Simulation summary

Crystal & Space group & System & Method & Remark & Result \\
\hline
cubic Ti₂C & - & (111) surface plane & r2SCAN & - & workfunction 4.59 eV \\
cubic Co8 Ni12 P6 Sc3 & Fm3̄m & - & r2SCAN & - & K_0 207 GPa \\
MnO & F-43m & (301) surface & r²SCAN+U & may be polar & specific surface energy 1.32 J m⁻² \\
monoclinic F6 H1 Li1 Ti1 & C2/c & - & HSEsol & - & formation energy from the elements -3.08 eV atom⁻¹ \\
InTaS4 & P21/c & - & HSE06+D3 & - & net spin moment 0.00 μB/atom \\
W2SiO6 & P21/c & - & r2SCAN & - & formation energy from the elements -2.33 eV atom⁻¹ \\
trigonal Ga2 Mg2 O5 & P3̄m1 & - & r2SCAN & - & mass density 4.59 g cm⁻³; formation energy with respect to competing phases 93 meV atom⁻¹; atomization energy per atom 5.02 eV atom⁻¹ \\
TiWFe3Be & P63mc & double counting: fixed, bands: r2scan, kelvin: 600 & r²SCAN+DMFT at 600 K with a fixed double counting, paramagnetic & - & DMFT spectral gap in the paramagnetic state 0.0 eV; largest dynamically screened local magnetic moment along a single axis in the paramagnetic phase (DMFT) 0.62 Bohr magnetons; maximum instantaneous local moment along a single axis (DMFT) 1.82 Bohr magnetons \\
orthorhombic Co5 P3 Sr1 & Cmcm & (130) surface plane & r2SCAN & - & workfunction 3.80 eV \\
monoclinic Ca2 La7 N9 Ni3 & C2/m & (100) surface plane & r2SCAN & - & specific surface energy 0.70 J m⁻² \\
tetragonal I2 Te1 & P4₂/mnm & - & HSE06 & - & calculated bandgap 1.40 eV \\
hexagonal B18 C2 Ti11 & P6̄m2 & - & r2SCAN & - & shear modulus of elasticity 255.9 GPa; modulus of elasticity 577 GPa \\
LiZrPtAl & F-43m & - & r2SCAN & - & volume 15.9 Å^3/atom \\
orthorhombic C1 Mo2 Nb3 & Cmcm & - & r2SCAN & - & formation energy from the elements -0.13 eV atom⁻¹ \\
TlMgGaF6 & Imma & - & GW (G0W0 from HSE06) & - & calculated bandgap 9.54 eV \\
orthorhombic Al1 In5 Nb1 & Cmcm & - & r2SCAN & - & net spin moment 0.00 μB/atom \\
triclinic Be3 N6 P2 Zn1 & P1 & - & r2SCAN & - & formation energy from the elements -0.98 eV atom⁻¹ \\
tetragonal Cs1 Fe2 P4 & I4/mmm & double counting: fixed, bands: pbesol, kelvin: 600 & PBEsol+DMFT at 600 K with a fixed double counting & - & magnetic-ion share of the DMFT DOS at the gap edge where that share is smaller (0 if gapless or if a wide band sets the gap) 0.00 % \\
monoclinic B3 Ba1 C2 N1 & C2/c & - & r2SCAN & - & mass density 3.68 g cm⁻³; formation energy with respect to competing phases 7 meV atom⁻¹; atomization energy per atom 6.45 eV atom⁻¹; Fermi-level density of states 0.02 per eV per atom \\
In5BiSe & P6/mmm & - & r²SCAN+rVV10 & - & net spin moment 0.00 μB/atom \\
orthorhombic Fe1 Si1 Y1 & Pnma & - & r2SCAN & - & formation energy from the elements -0.52 eV atom⁻¹ \\
W2FeSn & I4/mmm & - & r2SCAN & the magnetic order is undecided & largest atomic magnetic moment 2.43 Bohr magnetons; spontaneous magnetization 0.39 T; magnitude of the spin polarization at the Fermi level 1 %; lowest energy among non-FM spin configurations, referenced to FM 1 meV per magnetic atom \\
monoclinic Au1 Hf1 O5 Sc1 & P2₁ & - & r2SCAN & - & volume 12.2 Å^3/atom \\
orthorhombic O3 Sc1 Sr2 & Immm & - & the RPA on formation and cohesion (on r²SCAN's orbitals) & - & formation energy in the random phase approximation -3.06 eV atom⁻¹; RPA cohesive energy 5.45 eV atom⁻¹ \\